DFT results

Compound & Symmetry & Case & Functional & Result \\
\hline
ordered Mg$_{0.5}$Cd$_{0.5}$Te & P$\bar{4}$m2 & - & HSE06@PBE & calculated band gap 2.26 eV \\
B2 ZrRu & Pm-3m & at 6 GPa & PBEsol & phonon-limited resistivity at 300 K 5.8 μΩ cm \\